Computed values

Formula, Symmetry, Case, Functional, Remark, avg. transverse strain ε_T [%]
LiNbO3-type ZnSnO3, R3c, uniaxially strained by +4.5% along [1-100], DFT-r2SCAN, -, -1.424
In3GaP3Sb, R3m, -3% uniaxial strain along [1-100], DFT-r2SCAN, -, 0.812
Ti2RuZn, P4/mmm, +1% uniaxial strain along [001], DFT-r2SCAN, -, -0.306
Ni3Ge, P6_3/mmc, uniaxially strained by +1.2% along [1-100], DFT-r2SCAN, -, -0.358
Au4Si, I-42m, -1.5% uniaxial strain along [110], DFT-r2SCAN, -, 0.656
Fr2MoOI5, I4mm, uniaxially strained by -4.5% along [110], DFT-HSE06, not the ground state, 1.749
Zn4SSe3, I-42m, +1% uniaxial strain along [001], DFT-r2SCAN, -, -0.367
Ti6O, P-31m, uniaxially strained by -2% along [11-20], DFT-r2SCAN, -, 0.640
In3Al2Sb2As3, R3m, +1% uniaxial strain along [1-100], DFT-r2SCAN, -, -0.262
AlBNP, P3m1, -2% uniaxial strain along [1-100], DFT-r2SCAN, -, 0.329
ZnIn2SnO6, R3, uniaxially strained by +1.2% along [0001], DFT-r2SCAN, -, -0.278
InGa4As2Sb3, R3m, +1.5% uniaxial strain along [0001], DFT-r2SCAN, -, -0.276
MgGeN2, R-3m, uniaxially strained by +1% along [11-20], DFT-PBEsol, -, -0.185
WZ AlAs, -, uniaxially strained by -2.4% along [0001], DFT-r2SCAN, -, 0.464
ordered Mg0.5Zn0.5S, P3m1, uniaxially strained by +1% along [1-100], DFT-r2SCAN, -, -0.313
MoV2S6, R-3, uniaxially strained by +1.6% along [11-20], rVV10, -, -0.434
SrZn2F6, P-31m, uniaxially strained by -1% along [1-100], DFT-r2SCAN, -, 0.410
InFeB2O6, R-3, uniaxially strained by +2% along [11-20], DFT-HSE06, not the ground state, -0.646
Pd4PtAg4, I4/mmm, uniaxially strained by -2% along [001], DFT-r2SCAN, -, 0.906
Mg2AgGaTe4, I-42m, uniaxially strained by +3% along [001], DFT-HSE06, -, -1.135
GaAlNP, P3m1, -1.5% uniaxial strain along [11-20], DFT-r2SCAN, -, 0.352
MgCa2F6, P-31m, -1.5% uniaxial strain along [0001], DFT-r2SCAN, -, 0.438
Ba2GeO4, I4/mmm, uniaxially strained by +2% along [001], DFT-HSE06, -, -0.474
SrCdBiF, P4/nmm, uniaxially strained by -2% along [110], DFT-HSE06, -, 0.780